Calculated properties

Ca3Ga2N4 (C2/c), (101) surface, ending in Ga over N, from the bulk band edges; HSE06; electron affinity (EA) 0.3 eV
Cu$_{2}$ZnSiSe$_{3}$S (110) surface (Cm, #8), top layer half a layer of Se, then Zn, from the bulk band edges; HSE06; electron affinity (EA) 3.9 eV
Li2La2Ti3O10 (I4/mmm), (001) surface, ending in half a plane of Li over O, from the bulk band edges; r2SCAN; electron affinity (EA) 3.1 eV
BaBAsS$_{4}$ (001) surface (Pnma, #62), top layer Ba, then 2 S, from the bulk band edges; HSE06; electron affinity (EA) 2.0 eV
Au$_{3}$F$_{8}$ (10$\bar{1}$) surface (P2$_{1}$/c, #14), top layer F, then AuF$_{2}$, F and Au, from the bulk band edges; r2SCAN+rVV10; electron affinity (EA) 7.2 eV
cryolite-type Na$_{3}$GaF$_{6}$ (001) surface, top layer Na, then F, from the bulk band edges; r2SCAN; electron affinity (EA) 0.8 eV
CaFe2Sb2(PO4)6 (R-3), (0001) surface, ending in Fe over 3 O, from the bulk band edges; HSE06; electron affinity (EA) 4.9 eV
BaGeS$_{3}$ (100) surface (P2$_{1}$/c, #14), top layer S, then Ba, from the bulk band edges; r2SCAN+rVV10; electron affinity (EA) 2.9 eV
Al$_{2}$SnTe (001) surface (I$\bar{4}$2d, #122), top layer half a layer of Al, then SnTe, from the bulk band edges; r2SCAN+rVV10; electron affinity (EA) 4.0 eV
orthorhombic Ba$_{2}$SiO$_{4}$ (101) surface (Pnma, #62), top layer 2 O, then Ba, from the bulk band edges; r2SCAN; electron affinity (EA) -0.3 eV
Cu$_{2}$FeGeSe$_{4}$ (001) surface (I$\bar{4}$2m, #121), top layer half a layer of Cu, then 2 Se, from the bulk band edges; HSE06; electron affinity (EA) 4.1 eV
BaPdS$_{2}$ (010) surface (Cmcm, #63), top layer Ba, then 2 S, from the bulk band edges; r2SCAN+rVV10; electron affinity (EA) 3.2 eV
MgCdZn$_{2}$Se$_{4}$ (110) surface (I$\bar{4}$2m, #121), top layer Zn$_{2}$Se$_{2}$, then MgCdSe$_{2}$, from the bulk band edges; HSE06; electron affinity (EA) 4.2 eV
AgAlTeS (Cc), (11-1) surface, ending in S over Al, from the bulk band edges; r2SCAN+rVV10; electron affinity (EA) 3.8 eV
cesium bismuth niobium oxide (CsBiNb2O7) (Pmc21), (210) face, top layer a half layer of O, then NbO2, from the bulk band edges; r2SCAN; electron affinity (EA) 4.3 eV
BaP$_{2}$ (10$\bar{1}$) surface (P2$_{1}$/c, #14), top layer half a layer of Ba, then Ba and P, from the bulk band edges; r2SCAN+rVV10; electron affinity (EA) 2.7 eV
Mg$_{3}$HgTe$_{4}$ (100) surface (P$\bar{4}$3m, #215), top layer half a layer of MgHg, then 2 Te, from the bulk band edges; r2SCAN+rVV10; electron affinity (EA) 5.2 eV
TaPtAl (100) surface (F$\bar{4}$3m, #216), top layer TaAl, then Pt, from the bulk band edges; r2SCAN; electron affinity (EA) 4.0 eV
BaAl$_{4}$S$_{7}$ (100) surface (Pmn2$_{1}$, #31), top layer AlS$_{2}$, then Al$_{2}$S$_{2}$, from the bulk band edges; HSE06; electron affinity (EA) 2.8 eV
In4AsP3 (Amm2), (001) surface, ending in half a plane of In over 2 P, from the bulk band edges; r2SCAN+rVV10; electron affinity (EA) 4.1 eV
GdMoO4Cl (C2/m), (110) surface, ending in Cl over O, from the bulk band edges; HSE06; electron affinity (EA) 5.3 eV
La2PtO2 (I4/mmm), (103) surface, ending in O over La, from the bulk band edges; HSE06; electron affinity (EA) 2.3 eV
Ag2NiCr2S6 (C2/m), (100) surface, ending in S over 2 S, from the bulk band edges; HSE06; electron affinity (EA) 5.2 eV
KLi$_{2}$BO$_{3}$ (100) surface (Pnma, #62), top layer K, then O, from the bulk band edges; r2SCAN; electron affinity (EA) -0.2 eV
chalcopyrite ZnSiSb$_{2}$ (110) surface, top layer ZnSiSb$_{2}$, then ZnSiSb$_{2}$, from the bulk band edges; r2SCAN+rVV10; electron affinity (EA) 3.9 eV
SbB$_{2}$O$_{4}$F (11$\bar{2}$0) surface (P3$_{2}$, #145), top layer F, then half a layer of O, B, BO, Sb, OF, SbB (out of SbB$_{2}$), O, O, O (out of OF) and 2 O, from the bulk band edges; r2SCAN; electron affinity (EA) 2.8 eV
Zr$_{3}$TiO$_{8}$ (001) surface (I$\bar{4}$2m, #121), top layer 2 O, then ZrTi, from the bulk band edges; HSE06; electron affinity (EA) 3.5 eV
SnPO$_{3}$F (10$\bar{2}$) surface (P2$_{1}$/c, #14), top layer F (out of OF), then O (out of OF) and O, from the bulk band edges; r2SCAN+rVV10; electron affinity (EA) 3.3 eV
CsCuUSe$_{3}$ (010) surface (Cmcm, #63), top layer Cs, then 2 Se, from the bulk band edges; r2SCAN+rVV10; electron affinity (EA) 1.7 eV
ScVPt$_{2}$Sn$_{2}$ (011) surface (Pmn2$_{1}$, #31), top layer Pt$_{0.5}$Sn (out of ScPtSn), then VPtSn, from the bulk band edges; HSE06; electron affinity (EA) 4.2 eV
CsSb(PO$_{4}$)$_{2}$ (10$\bar{1}$0) surface (P$\bar{3}$, #147), top layer O (out of PO$_{2}$), then PO (out of PO$_{2}$) and O, from the bulk band edges; r2SCAN; electron affinity (EA) 4.3 eV
NiP4O11 (P21/c), (010) surface, ending in O over O and O, from the bulk band edges; HSE06; electron affinity (EA) 3.4 eV